First-principles data

Within r2SCAN, B2 YRh is found to have a lightness (L*) of 72, an a* (CIELAB colour) of 7, a CIELAB yellow-blue coordinate b* of 15 and a C* of 17.

Within r²SCAN+rVV10 shifted to the HSE06 gap, K2Zn2CrSe4 (#12) is found to have a refractive index at 589 nm nearly normal to the ab plane of 2.21, a principal refractive index at 589 nm (3° from a) of 2.29 and a real part of the refractive index for E ∥ b at 589 nm of 2.31.

Within r2SCAN, Fe4NiGe2 (R-3m) is found to have a Ge 4p PDOS per atom integrated over occupied states of 3.2 and a germanium 4p band centre (filled states only, Fermi level at zero) of -4.64 eV.

Within r2SCAN, Ta2MnB2 (#71) is found to have a closest B–B contact distance of 1.85 Å, a shortest Mn–B distance of 2.19 Å and a shortest Ta–B distance of 2.41 Å.